First-principles data

Formula, Space group, Theory, Result
Y3CuAg, Cmcm, DFT-r2SCAN, net magnetic moment 0.00 μB per atom
orthorhombic Pd2Sc, "Pnma, no. 62", DFT-r2SCAN, elastic constant (C44) 61.5 GPa; elastic constant (C55) 32.7 GPa; elastic constant (C66) 61.5 GPa
cubic Nb4O12Sr3, "Im-3, no. 204", DFT-r2SCAN, interband ε2 (0.5 eV) 4.6; interband ε2 (0.75 eV) 1.2; interband ε2 (1 eV) 0.35; interband ε2 (1.25 eV) 0.14; interband ε2 (1.5 eV) 0.07; interband ε2 (2 eV) 0.03
KBr4, P-1, r2SCAN+rVV10, distance to the next valence band 0.01 eV
tetragonal BiGe2Pd9, "P4/mmm, no. 123", DFT-r2SCAN, bulk modulus 162 GPa
monoclinic GdMo2O9Sb, "C2/c, no. 15", r2SCAN shifted to the HSE06 gap, refractive index at 589 nm (at 60° from c) 2.09; refractive index at 589 nm (along b) 2.09; refractive index at 589 nm (at 26° from a) 2.12
rhombohedral Au4InMgZn2, "R-3m, no. 166", DFT-r2SCAN, wavelength (dip in reflectance) 630 nm; reflectance (dip in reflectance) 77 %
SrPd(PO4)2, C2/c, DFT-r2SCAN, bulk modulus 80 GPa
rhombohedral ordered Mg0.5Zn0.5O, "R-3m, no. 166", DFT-r2SCAN, field gradient Vzz (Mg) 0.198 ×10²¹ V/m²; field gradient's asymmetry (Mg) 0.00; quadrupole coupling size (Mg) 0.952 MHz; highest NQR line (Mg) 0.286 MHz; field gradient Vzz (Zn) -0.36 ×10²¹ V/m²; field gradient's asymmetry (Zn) 0.00
tetragonal (NH4)3KCu2Cl8·4H2O, "P-4, no. 81", r2SCAN+U+rVV10, "electrons per atom (filled shells, K 3p) 6.0; band centre from the valence band top (filled shells, K 3p) -11.70 eV; electrons per atom (filled shells, Cu 3d) 9.2; band centre from the valence band top (filled shells, Cu 3d) -3.37 eV; electrons per atom (filled shells, O 2p) 5.1; band centre from the valence band top (filled shells, O 2p) -4.84 eV"
cubic AlIrV2, "F-43m, no. 216", DFT-r2SCAN, states at the Fermi level per eV per atom of its element (V 3d) 0.79; states at the Fermi level per eV per atom of its element (Ir 5d) 0.31; states at the Fermi level per eV per atom of its element (Al 3p) 0.090
orthorhombic Rh2SrZn5, "Immm, no. 71", DFT-r2SCAN, mean Bader charge (Sr) 1.40 e; mean Bader charge (Rh) -1.03 e; mean Bader charge (Zn) 0.13 e